First-principles data

According to r2SCAN+rVV10, Sm4HgS2 [Cmcm] has an enthalpy of formation of -1.5 eV per atom.
At the DFT-HSE06 level, Na2CoGaO4 [Pc] shows an enthalpy of formation of -1.7 eV per atom.